Simulation summary

compound; space group; case; method; remark; result
CdHgZn2S4; P3m1; at 8 GPa; PBE; doubtful; "direction-averaged optical dielectric constant 6.867; zero-frequency electronic refractive index (directional average) 2.620"
GaAl₂As₃; P3m1, no. 156; -; PBEsol; without LO-TO splitting; highest-frequency Γ mode without LO–TO splitting 369 cm^-1